Calculated properties

With r2SCAN+rVV10, we obtain for CaIr₂Al₃ (P4/mmm) a density of states within about 0.2 eV of the Fermi energy of 0.236 states/eV per atom. With BLYP, we obtain for SrLaPt₂Zn₂ (P3̄m1) (remark: doubtful) a density of states within about 0.2 eV of the Fermi energy of 0.632 states/eV per atom. With SOGGA, we obtain for Li₃Tl (Fm3̄m) (under an applied pressure of 3 GPa) a density of states within about 0.2 eV of the Fermi energy of 0.354 states/eV per atom and a mean Fermi velocity ⟨vF⟩ of 9.069 10⁵ m/s. With DFT (r2SCAN), we obtain for LiZn₂GaPb (I4̄m2) (at the lattice parameters of LiZn₂GaAl) a density of states within about 0.2 eV of the Fermi energy of 0.171 states/eV per atom. With DFT-PBEsol, we obtain for Ti4PAsBi2 (P2/m) a density of states within about 0.2 eV of the Fermi energy of 0.645 states/eV per atom, a shear modulus (VRH average) of 50.02 GPa, a Hill-averaged Young's modulus of 129.2 GPa, an isotropic Poisson ratio (VRH) of 0.291, a polycrystalline longitudinal sound velocity of 4.670 km/s and a transverse wave speed cT in a polycrystalline solid of 2.535 km/s. With LDA (VWN), we obtain for Au₂SbTe (P6̄m2) (at the lattice parameters of Cu₂SbTe) a density of states within about 0.2 eV of the Fermi energy of 0.338 states/eV per atom. With DFT (r2SCAN), we obtain for AlCoCuNi (Pmmm) a density of states within about 0.2 eV of the Fermi energy of 0.652 states/eV per atom, a mean Fermi velocity ⟨vF⟩ of 2.693 10⁵ m/s, a spin polarization near EF of -56.05 %, a shear modulus (VRH average) of 73.48 GPa, a Hill-averaged Young's modulus of 192.5 GPa and a maximum atom-resolved spin moment of 1.226 μB. With rev-vdW-DF2+SOC, we obtain for VRuPt₂ (P4/mmm) (at the lattice parameters of VFePt₂) a density of states within about 0.2 eV of the Fermi energy of 1.105 states/eV per atom. Calculations on HfTiZn (P4/nmm) with DFT (r2SCAN) yield a density of states within about 0.2 eV of the Fermi energy of 1.219 states/eV per atom. With DFT-PBEsol, we obtain for RePt₈ (I4/mmm) a density of states within about 0.2 eV of the Fermi energy of 1.249 states/eV per atom. With optB86b-vdW, we obtain for Cr₇Ge (Pm3̄) a density of states within about 0.2 eV of the Fermi energy of 0.936 states/eV per atom. Calculations on L12 TaCo₃ (+1.5% (001) biaxial strain) with hybrid DFT (HSE06) yield a density of states within about 0.2 eV of the Fermi energy of 0.348 states/eV per atom, a mean Fermi velocity ⟨vF⟩ of 4.373 10⁵ m/s, an E_strained − E_unstrained of 7.297 meV/atom and a mean in-plane stress σ∥ (positive = tensile) of 6.545 GPa. With WC, we obtain for MgPd₂In₃ (P6/mmm) a density of states within about 0.2 eV of the Fermi energy of 0.372 states/eV per atom. Calculations on Mg₂LaZn₂ (I4/mmm) (-2% (110) biaxial strain) with r2SCAN+SOC yield a density of states within about 0.2 eV of the Fermi energy of 0.795 states/eV per atom, an E_strained − E_unstrained of 5.987 meV/atom and a mean in-plane stress σ∥ (positive = tensile) of -2.117 GPa. Calculations on Si₄C₃Ge (P4̄3m) (under an applied pressure of 4 GPa) with hybrid DFT (HSE06) yield a density of states within about 0.2 eV of the Fermi energy of 0.066 states/eV per atom. With DFT-PBEsol, we obtain for TiNiCuAl (F4̄3m) (under an applied pressure of 8 GPa) a density of states within about 0.2 eV of the Fermi energy of 0.487 states/eV per atom and a mean Fermi velocity ⟨vF⟩ of 3.206 10⁵ m/s. With rVV10, we obtain for Ga4BiSb3 (I4mm) a density of states within about 0.2 eV of the Fermi energy of 0.356 states/eV per atom, a shear modulus (VRH average) of 8.63 GPa, a Hill-averaged Young's modulus of 23.68 GPa, an elastic stiffness constant C11 of 53.24 GPa, an elastic stiffness constant C12 of 37.00 GPa and an elastic stiffness constant C13 of 29.78 GPa. With WC, we obtain for AgMgSn (I4mm) (at the lattice parameters of AgInSn) a density of states within about 0.2 eV of the Fermi energy of 0.398 states/eV per atom. With r2SCAN+D3(BJ)-ATM, we obtain for CuY₂ScN (P4/mmm) a density of states within about 0.2 eV of the Fermi energy of 0.532 states/eV per atom. With DFT (r2SCAN), we obtain for BaZn3Si (R3m) a density of states within about 0.2 eV of the Fermi energy of 0.446 states/eV per atom. With optB88-vdW, we obtain for Ti₂Mo (I4/mmm) a density of states within about 0.2 eV of the Fermi energy of 1.668 states/eV per atom and a mean Fermi velocity ⟨vF⟩ of 2.522 10⁵ m/s. Calculations on TiIrAgAl₆ (P4mm) with SCAN yield a density of states within about 0.2 eV of the Fermi energy of 0.376 states/eV per atom. Calculations on Ag2CoSiO4 (I-42m) with DFT-PBEsol yield a density of states within about 0.2 eV of the Fermi energy of 0.202 states/eV per atom, a spin polarization near EF of -85.71 % and a maximum atom-resolved spin moment of 2.453 μB. Calculations on Yb2O2Se (P-3m1) with DFT (r2SCAN) yield a density of states within about 0.2 eV of the Fermi energy of 3.561 states/eV per atom. With rev-vdW-DF2, we obtain for Sc₂TiN (Immm) a density of states within about 0.2 eV of the Fermi energy of 0.875 states/eV per atom and a mean Fermi velocity ⟨vF⟩ of 2.256 10⁵ m/s. Calculations on RhGe₂ (I4/mcm) with optB88-vdW yield a density of states within about 0.2 eV of the Fermi energy of 0.452 states/eV per atom, a shear modulus (VRH average) of 45.85 GPa, a Hill-averaged Young's modulus of 121.9 GPa, an elastic stiffness constant C11 of 217.9 GPa, an elastic stiffness constant C12 of 67.63 GPa and an elastic stiffness constant C13 of 70.10 GPa. With rev-vdW-DF2, we obtain for Rb₃AgTe (P6₃/m) (at the lattice parameters of Cs₃AgTe) (remark: doubtful) a density of states within about 0.2 eV of the Fermi energy of 0.418 states/eV per atom. With vdW-DF2, we obtain for Zr₃AuZn₂ (P4mm) a density of states within about 0.2 eV of the Fermi energy of 0.568 states/eV per atom. Calculations on EuAl₂GaSi (I4mm) with r2SCAN+SOC yield a density of states within about 0.2 eV of the Fermi energy of 0.575 states/eV per atom, a maximum atom-resolved spin moment of 6.466 μB and a maximum absolute site-resolved orbital moment m_orb of 0.242 μB. Calculations on W₃VCN (Imm2) with rev-vdW-DF2 yield a density of states within about 0.2 eV of the Fermi energy of 0.407 states/eV per atom. With DFT (LDA), we obtain for RuRhGa₂ (P4/mmm) (at the lattice parameters of RuRhAl₂) a density of states within about 0.2 eV of the Fermi energy of 0.352 states/eV per atom and a mean Fermi velocity ⟨vF⟩ of 6.095 10⁵ m/s. With DFT-PBEsol, we obtain for ZrWAlC (P3̄m1) a density of states within about 0.2 eV of the Fermi energy of 0.365 states/eV per atom, a shear modulus (VRH average) of 111.0 GPa, a Hill-averaged Young's modulus of 273.5 GPa, an elastic stiffness constant C11 of 300.8 GPa, an elastic stiffness constant C12 of 84.99 GPa and an elastic stiffness constant C13 of 119.5 GPa.